Simulation summary

DFT (r2SCAN) gives a (11-1) slab of PbGeO4 (#13) a surface energy γ of 1.0 J m⁻². DFT (r2SCAN) gives Re9Os9B2 (#187) a net magnetic moment μ of 0.0 μB/atom. DFT (r2SCAN) predicts that Ti8Cr4InSn3 (P-43m) has a heat of formation of -0.3 eV atom⁻¹. AFQMC on cohesion (against r2SCAN+rVV10) gives CsAlTe2 (C2/c) an AFQMC correction to E_coh of -0.10 eV atom⁻¹.